Calculated properties

vacuum-separated Hf₀.₅Zr₀.₅O₂ (110) slab containing 8 cation layers and constructed from the monoclinic structure (space group P21/c), Hf and Zr planes interleaved one by one, -1.5% applied biaxial strain, both faces bare
functional: r2SCAN+rVV10
remark: not checked against measurements
effective CN in cation plane 7, counted from the surface of higher vacuum energy: 6.5
effective CN in cation plane 8, counted from the surface of higher vacuum energy: 5.4